Simulation summary

GGA-PBEsol predicts that the (001) surface of K4InBr5 in I4/m (9.8 Å film) has an electron affinity χ of 1.77 eV. rSCAN predicts that the (100) surface of GaAl4N5 in I-4 (10.4 Å film) has a computed band gap of 1.07 eV. vdW-DF2 gives a neutral H interstitial in Ta2V2CN3 in P3m1 (32-atom cell) an average DOS within approximately ±0.4 eV of the Fermi level of 0.653 states/eV per atom. r²SCAN predicts that a neutral Y vacancy defect in CuNi4Y2P3 in P-4m2, #115 (40-atom cell) has an average DOS within approximately ±0.4 eV of the Fermi level of 0.517 states/eV per atom. vdW-DF3-opt2 gives GeSi3C in R3m, #160 an average DOS within approximately ±0.4 eV of the Fermi level of 0.113 states/eV per atom. DFT-LDA gives a neutral Al self-interstitial in AlGa6As4Sb3 in P1, #1 (28-atom cell, from the pure elements) (remark: doubtful: it includes the strain energy of another functional's geometry) an energy of formation of 2.13 eV. r²SCAN predicts that the neutral C interstitial in RhTaP in P31m, #157 (27-atom cell) (remark: doubtful: the average over energy may be far from the value at the Fermi level itself, and can even change the other way) has an average DOS within approximately ±0.4 eV of the Fermi level of 0.417 states/eV per atom. r²SCAN predicts that Nb2TiZrN4 in P3m1, #156 has an average DOS within approximately ±0.2 eV of the Fermi level of 0.331 states/eV per atom. HSE gives the (100) facet of Ga3PAs2 in C2, #5 (11.8 Å film) an electron affinity χ of 3.87 eV. GGA-PBEsol predicts that BaSiSe3 in C2/m has a computed largest Eg near the Fermi energy of 2.019 eV and a computed electronic gap between occupied and empty levels of 2.019 eV. HSE predicts that AgLaFr2Br6 in Fm-3m, #225 has a computed largest Eg near the Fermi energy of 4.541 eV and a computed electronic gap between occupied and empty levels of 4.541 eV. HISS predicts that the (001) facet of RhLaGe2 in Cmcm, #63 (8.7 Å film) (remark: doubtful: it includes the strain energy of another functional's geometry) has a γ_surf of 1.22 J m-2. rVV10 gives a neutral O interstitial in Hf3TaSe8 in P-3m1 (36-atom cell, from the pure elements) an energy of formation of -1.78 eV. r²SCAN+rVV10 gives Ca2SrBaSb2O in I4mm, #107 an E_f of -1.92 eV atom⁻¹. r²SCAN+rVV10 predicts that Cu11Sb3 in Pm has an average DOS within approximately ±0.4 eV of the Fermi level of 0.227 states/eV per atom. GGA-PBEsol predicts that MoZr2Ge2 in P4/mbm, #127 has an atomic volume of 17.4 Å3/atom.